First-principles data

SiO2 on the polar faces of 4H-SiC (model 4), C atom (bonded to 1 C at 1.65 Å and 3 Si at 1.88 to 1.95 Å; 1.2 Å from the defect's centre; 1.3 Å into the 4H-SiC from the interface at the Si face (0001) of 4H-SiC) at a regular C-C bond with added 2 H (charge +2; 0.1 Å into the 4H-SiC from the interface at the Si face (0001) of 4H-SiC) in a stack
functional: r2SCAN ΔSCF on HSE06 geometries
remark: atoms' shifts narrowly missed their lab check; one small model of the interface; a bond of the stack has broken; the named bond stays whole, and another breaks
C 1s BE shift (reference: mean peak position inside defect-free 4H-SiC): 1.82 eV

corundum (aluminum oxide), Zr–C complex (Zr_{Al}–C_{Al}), defect charge +1, electron spin 1/2, point symmetry ~C3
functional: HSE06
remark: this charge is never the stable one
net unpaired spin on all aluminum atoms combined: 0.04 electrons
net unpaired spin on all carbon atoms combined: 0.67 electrons
net unpaired spin on all oxygen atoms combined: 0.28 electrons
net unpaired spin on all zirconium atoms combined: 0.01 electrons

gaseous Pd(CO), name: carbonylpalladium
functional: binary-encounter-Bethe (BEB) theory on G0W0 levels//ωB97X-D3(BJ)
remark: not checked against measurements
total EI cross section (70 eV): 10.4 Å²
total EI cross section (100 eV): 10.3 Å²
total EI cross section (200 eV): 8.63 Å²
total EI cross section (500 eV): 5.33 Å²
total EI cross section (1000 eV): 3.30 Å²

a-WO₃, reaction W-O + H2S → W-SH + H-O of one molecule with one W-O bond, a single typical 2.02 Å bond between the attacked W (bound to 5 O) and the leaving O (bound to 2 W, bond angle 170°)
functional: r2SCAN on r2SCAN+rVV10 geometries
remark: the same calculation in r2SCAN+rVV10 missed its lab check on reaction energies; a learned potential made the glass; other bonds change too; its cells are open ones, with large voids; the search is unsure in glasses with a metal; the attacked bond doesn't fully break
E(product) − E(empty glass) − E(free molecule): -0.26 eV

cubic cobalt disilicide (CoSi₂) [Fm3̄m], fluorite structure, (110)[001] shear, other stress components relaxed
functional: r2SCAN
remark: this method missed its lab check; the structure may change to another form before the highest stress; in r2SCAN an instability sets in before the peak
τ_ideal (true shear stress, first peak): 24.4 GPa
theoretical strength as a fraction of the shear modulus (τth/μ): 0.234

Si2N2O [Cmc21], P on Si's site next to P on Si's site, in its lowest form at each charge
functional: DD-r2SCAN
remark: the pair may not be bound; not checked against measurements
relaxation volume at charge +2, Fermi level at the top of the valence band: -15.5 Å^3
defect relaxation volume in charge state +2 at EF = E_CBM: 4.7 Å^3
dE_f/dε_∥ ((001) biaxial strain, tension positive, charge state +2, EF = E_VBM): 261 meV/%
first derivative of the defect formation energy with respect to tensile strain, [100] uniaxial stress, q = +2, Fermi level pinned at the top of the valence band: 124 meV/%

single Fe atom adsorbed on clean WC(0001) with W as the outermost layer
functional: r2SCAN+rVV10
remark: this method missed its lab check on barriers
hopping diffusion barrier E_hop along the lowest-barrier direction: 0.278 eV

monoclinic hafnia [P2₁/c], Ta–N complex (Ta_{Hf}–N_{O}), charge -1, spin 1/2, on the O site with 4 Hf at a mean 2.20 Å, about C1 symmetry, nucleus: O with 2 Hf at 2.03 to 2.12 Å and 1 Ta at 2.09 Å, 2.09 Å from the atom with the most spin
functional: PBEsol on HSE06 geometries
remark: the sign means little, as η is near 1
¹⁷O CQ: -1.28 MHz